RPBE//rev-vdW-DF2 run on atomic H coadsorbed with 10.1 preadsorbed O atoms per nm² on Ru(0001), supercell area of 1.59 nm² (remark: the same calculation in rev-vdW-DF2 missed its lab check on clean surfaces; the clean surface's cell may differ in width) finished: E_ads − E_ads(clean surface), positive if weaker = 0.36 eV